ReZnLi4O6 (C2); HSE06; calculated electronic band gap: 1.62 eV
KCdCrCl6 (P-31c); HSE06; largest magnitude of the magnetisation integrated over one Cr-centred atomic sphere: 2.77 Bohr magnetons
Mg4W2O9 (C2/c); r²SCAN+U; Curie temperature (Tc): 8.6 K; mean-field estimate of the ordering temperature: 34 K; Curie–Weiss θ: 34 K; magnon bandwidth: 34 meV; spin wave stiffness D: 16 meV Å²; exchange stiffness parameter: 0.08 pJ/m
SnMnCu2SeS3 (Cm); r2SCAN; minimum Cu–S interatomic distance: 2.29 Å; minimum Mn–S interatomic distance: 2.42 Å; minimum Cu–Se interatomic distance: 2.45 Å; minimum Sn–S interatomic distance: 2.45 Å
Al3Ag2Ba (P6/mmm); r2SCAN; worst-axis ρ0λ: 16.5 ×10⁻¹⁶ Ω m²
Sn5Se4 (P2_1/c); r²SCAN+rVV10; average Bader volume per Sn atom: 26.4 Å^3; average Bader volume per Se atom: 31.9 Å^3
Na5TbW4O16 (I41/a); r2SCAN; cell volume per atom: 14.2 A^3/atom
epsilon-FeO(OH) (Pmn21); r²SCAN+U; bulk modulus divided by modulus of rigidity: 1.60; vl: 7.76 km/s; S-wave velocity VS: 4.53 km/s; average elastic wave velocity vm: 5.03 km/s; Debye characteristic temperature: 738 K; κph,min: 2.3 W/mK
Mg3Ti4P6O24 (P-1); r²SCAN+U; me*: 19.00 m₀
GaRhV2 (I4/mmm); r2SCAN; lightness in the CIE L*a*b* color space: 82; CIELAB a*: 0.00; b*: 1; chroma C*: 1
NdCe2Rb3Se6 (C2/m); r²SCAN+rVV10; m*_DOS (electrons): 5.4 m₀; effective density of states for electrons at T = 300 K: 3.1e+20 cm^-3; gap to the next-higher conduction band in the same spin channel: 0.01 eV; hole density-of-states effective mass: 31 m₀; effective DOS Nv (T = 300 K): 4.3e+21 cm^-3; energy offset ΔE to the next same-spin valence band: 1.50 eV
GaNi8Y3 (R3m); r2SCAN; average Bader volume per Y atom: 14.0 Å^3; average Bader volume per Ni atom: 14.2 Å^3; average Bader volume per Ga atom: 16.1 Å^3
Cu2RhSc3 (P-3m1); r2SCAN; hyperbolic window width: 0.00 eV; average interband ε₂ between 800 and 2500 nm: 23
PdSc6P2S3 (C2/m); r2SCAN; formation enthalpy: -1.74 eV per atom
Ge2As2O7 (P-1); r²SCAN shifted to the HSE06 gap; refractive index at 31° from [001] at a wavelength of 589 nm: 1.75; refractive index for 589 nm light polarised at an angle of 30° to the a-axis: 1.77; RI at 589 nm (vibration direction 42° from b): 1.79
AuBiSrSe3 (P2_1/m); r²SCAN+rVV10; bulk modulus B: 49 GPa
AlEuNaH6 (F-43m); r²SCAN shifted to the HSE06 gap; refractive index extrapolated to infinite wavelength: 2.02; high-frequency dielectric constant: 4.09; refractive index at a wavelength of 589 nm: 2.20; optical absorption edge at 1 μm⁻¹ (direct transitions only): 2.31 eV; calculated absorption edge offset above Eg: 0.30 eV; optical absorption edge at 10 μm⁻¹ (direct transitions only): 2.89 eV
AlZn5Sc2 (Amm2); r2SCAN; lightness in the CIE L*a*b* color space: 81; CIELAB a*: 3; b*: 4; chroma C*: 5
Al2InSc (P4/mmm); r2SCAN; minimum In–Al interatomic distance: 2.98 Å; minimum Sc–Al interatomic distance: 2.98 Å
ScBiSr2O6 (Fm-3m); r2SCAN; mean net atomic charge of Sr from Bader analysis: 1.65 e; mean net atomic charge of Bi from Bader analysis: 2.67 e; mean net atomic charge of Sc from Bader analysis: 2.10 e; mean net atomic charge of O from Bader analysis: -1.35 e
Cd2PtBa (Cmcm); r2SCAN; plasma energy: 3.80 eV; rms electron group velocity at EF: 5.29 ×10⁵ m/s; ρλ: 20.7 ×10⁻¹⁶ Ω m²; lowest Drude plasma frequency: 2.69 eV; ωp,max: 4.30 eV; ρλ along the most favorable axis: 15.8 ×10⁻¹⁶ Ω m²
C7H8IN (P2_12_12_1); r²SCAN+rVV10; me*: 6.70 m₀
AlCuHf (Amm2); r2SCAN; nearest-neighbour spacing d(Cu–Cu): 2.48 Å; minimum Cu–Al interatomic distance: 2.49 Å; minimum Hf–Cu interatomic distance: 2.91 Å; minimum Hf–Al interatomic distance: 2.96 Å
AlPdCu2Se4 (I-42m); r2SCAN; interband ε2 at 0.5 eV: 63; interband ε2 at 0.75 eV: 24; interband ε2 at 1 eV: 15; interband ε2 at 1.25 eV: 10; interband ε2 at 1.5 eV: 6.4; interband ε2 at 2 eV: 1.5
Pd8In (I4/mmm); r2SCAN (remark: metallic, and in good metals electrons carry most of the heat); bulk modulus divided by modulus of rigidity: 3.63; vl: 4.55 km/s; S-wave velocity VS: 2.04 km/s; average elastic wave velocity vm: 2.30 km/s; Debye characteristic temperature: 276 K; κph,min: 0.78 W/mK
InPaB2O6 (C2/c); r2SCAN; energy spacing of the two uppermost valence bands: 0.40 eV
CoMo5Ta6 (Immm); r2SCAN; average Bader volume per Ta atom: 15.3 Å^3; average Bader volume per Mo atom: 17.7 Å^3; average Bader volume per Co atom: 15.1 Å^3
AuCuNi2 (I-4m2); r2SCAN; saturation magnetization: 0.29 T; spin polarization at EF: -71 %
UCeLi2S4 (P2/m); r2SCAN; saturation magnetization: 0.26 T; spin polarization at EF: 100 %
HfLiNaBr6 (P-31c); r²SCAN+rVV10; in-plane electron effective mass m*ab: 3.1 m₀; electron effective mass me* along the c direction: 11 m₀
Ni6ScP4 (P-6m2); r2SCAN; minimum Ni–P interatomic distance: 2.19 Å; minimum Sc–P interatomic distance: 2.73 Å
Co2NbB2 (P2_1/m); r2SCAN; DOS at the Fermi level: 0.44 per eV per atom